Compound; Space group; Case; Functional; Remark; Result
RuPtNiAl3; P4mm; -; r²SCAN+rVV10; doubtful: it includes the strain energy of another functional's geometry; formation energy -0.84 eV per atom
Mg2NiO3(11-20); P-3m1; slab thickness = 4.5 Å; GGA-PBEsol; -; maximum local spin moment 1.126 μ_B
La8Ge5Sb; I-4; neutral La vacancy defect (Vac_La) (3-fold site), 28-atom cell, μ_i = μ_i(pure element); PET-OMat-S (machine-learned potential); -; E_form 2.64 eV
UFeGa; P-62m; -; PBEsol+SOC; -; magnetic moment per atom 0.09 μB/atom
MgCdS2; Pna21; (100) surface, 7.1 Å film; HSE06; -; E_vac − E_VBM 6.91 eV
InCoSb; F-43m; Ir substituting for Co, 1 in 8; HSE06; -; DOS within ~0.4 eV of E_F 0.438 states/eV per atom
CaSn2; -; thin (10-10)-oriented layer, roughly 12 Å in thickness, outermost Sn sites occupied by Pb; HSE06; -; calculated bandgap 0.00 eV
Nb7Ru; I4/mmm; (100) surface, 11.4 Å film; HSE06; doubtful: it includes the strain energy of another functional's geometry; surface energy γ 2.50 J m-2
Mo2PtC; P-3m1; -; r²SCAN; -; formation energy -0.17 eV per atom
Ca2LaBiO6(11-20); R-3; slab thickness = 12.0 Å; HSE06; -; calculated bandgap 3.30 eV
Lu2Zr2O7; C2/m; (110) surface, 10.9 Å film; LDA; -; electron affinity χ 3.52 eV
Bi8S9O3; P1; -; r²SCAN; -; CBM effective mass 0.50 m_0
In3AlAs2Sb2; P1; neutral Sb vacancy defect (Vac_Sb) (next to 1 Al and 3 In), 32-atom host supercell; GGA-PBEsol; -; calculated electronic gap between occupied and empty levels 0.000 eV
TaMo3Se7Te; P3m1; neutral Se antisite on the Mo site (Se_Mo) (site 2 of 3), 36-atom cell, μ_i = μ_i(pure element); rVV10; -; E_form 4.09 eV
Hg3InGa2Te3I3; P31m; -; r²SCAN+rVV10; -; "direction-averaged hole mass m_h (harmonic mean) 0.339 m_0; ΔH_mix relative to HgGaTeI (P3m1) and HgInTeI (P3m1) 0.339 meV per atom"
AuSb; P21/m; -; GGA-PBEsol; -; V/N 21.8 A^3/atom